compound  system  theory  remark  result
O$_3$ adsorbate on the clean (110) face of rutile-structured SnO$_2$  coverage 0.78 per nm², intact  r²SCAN+rVV10  -  net Bader charge on the adsorbate -0.43 e; vacuum level shift on adsorption -0.01 eV
EtCOOH adsorbed on dried amorphous SiO2, with strained, exposed Si and 1.4 free OH per nm²  coverage 0.69 per nm², intact  r²SCAN+rVV10  one small patch, and a learned potential made the glass; the surface is metastable, as it has a lower form; at best metastable, as a reacted form is lower in r2SCAN+rVV10  net Bader charge on the adsorbate -0.04 e; vacuum level shift on adsorption -0.83 eV
indium zinc oxide (amorphous, 5 In per 1 Zn)  O atom (bonded to 3 In; 1.76 Å from the defect) at an O vacancy (charge +2; the missing O was bonded to 4 In; nearest metals In at 2.3 Å, In at 2.5 Å, In at 2.6 Å, In at 2.7 Å and Zn at 3.2 Å)  r²SCAN  such values missed their lab check; a learned potential made the glass  quadrupole coupling C_Q of ¹⁷O 5.81 MHz; field-gradient asymmetry η 0.33
the gas-phase dissociative ionization e⁻ + WCp2H2 → WCp2H⁺ + H + 2 e⁻  -  r²SCAN-D4//ωB97X-D3(BJ)  not checked against measurements  thermochemical threshold energy at 0 K 9.00 eV
the gas-phase ion-pair formation e⁻ + GeCl2(SMe2) → GeCl2⁻ + Me2S⁺ + e⁻  -  B2GP-PLYP-D3(BJ)//ωB97X-D3(BJ)  not checked against measurements  thermochemical threshold energy at 0 K 7.97 eV
C-type yttrium oxide  interstitial W atom (W$_{i}$)  r²SCAN  -  distance from the W atom to its nearest neighbour, O (charge +6) 1.92 Å; distance from the W atom to its nearest neighbour, O (charge +5) 1.96 Å; distance from the W atom to its nearest neighbour, O (charge +4) 2.02 Å; distance from the W atom to its nearest neighbour, O (charge +3) 2.13 Å; distance from the W atom to its nearest neighbour, O (charge +2) 2.17 Å; distance from the W atom to its nearest neighbour, O (charge +1) 2.23 Å
gaseous AlMe(SMe)  name: (methanethiolato)(methyl)aluminium  ωB97X-D3(BJ)  -  Hirshfeld charge on the Al atom 0.34 e; Hirshfeld charge on the methyl ligand -0.17 e; Hirshfeld charge on the methanethiolato ligand -0.17 e; Hirshfeld spin population on the Al atom 0.75; Hirshfeld spin population on the methyl ligand 0.12; Hirshfeld spin population on the methanethiolato ligand 0.13
amorphous indium gallium zinc oxide with an atomic ratio of In:Ga:Zn = 2:2:1  O atom (bonded to 2 In, 1 Ga and 1 Zn at 1.94 to 2.24 Å) (the highest in coupling of 3 such), defect-free, quenched sample 1  HSE06 on r²SCAN geometries  such values missed their lab check; a learned potential made the glass  quadrupole coupling C_Q of ¹⁷O 2.88 MHz